Q: What does r²SCAN give for W2Be2C3 [P63/mmc]?
A: The energy of formation is -0.21 eV/atom.

Task: estimate the r²SCAN result for ordered TiGe0.5Si0.5 [P21/m].
Answer: shear modulus 91 GPa and Young's modulus 226 GPa